Simulation summary

LiHB₂O₄ (space group Pc); PBE; theoretical density 2.63 g cm⁻³; energy above the convex hull of competing phases 79 meV per atom; E_coh per atom 5.70 eV atom⁻¹
PbTh₂O₄F₂ (space group P3̄m1); r2SCAN; theoretical density 9.27 g cm⁻³; energy above the convex hull of competing phases 55 meV per atom; E_coh per atom 6.68 eV atom⁻¹